Simulation summary

Q: What does PBEsol give for the UPb2 (1 0 0) surface [Cmmm] (6.7 Å film)?
A: The average nearest-neighbor distance is 2.990 Å, the distance between the top and bottom atomic planes of the slab is 5.098 Å and the min. internuclear distance is 2.476 Å.

Q: What does HSE06 give for the RuPS (1 0 0) surface [P21/c] (5.3 Å film)?
A: The average nearest-neighbor distance is 2.197 Å, the distance between the top and bottom atomic planes of the slab is 3.340 Å and the min. internuclear distance is 2.185 Å.